DFT results

| compound | space group | system | theory | result |
|---|---|---|---|---|
| intermetallic Ni<sub>8</sub>Zn<sub>3</sub>Ga<sub>3</sub>Sn<sub>10</sub> | R3m | - | r²SCAN | shear modulus G 42 GPa; E 112 GPa |
| Ta<sub>4</sub>CN<sub>3</sub> | P-6m2 | (40-41) surface plane | r²SCAN | surface energy per unit area 2.95 J/m² |
| Ru2RhGe3 | P212121 | (301) surface | r²SCAN | surface energy per unit area 1.45 J/m² |
| intermetallic Fe<sub>4</sub>Pt<sub>5</sub> | I4/mmm | - | r²SCAN | D<sub>calc</sub> 15.57 g cm⁻³; energy relative to competing phases 83 meV atom⁻¹; cohesive energy (E<sub>coh</sub>) 5.48 eV atom⁻¹; D(E<sub>F</sub>) 0.77 per eV per atom |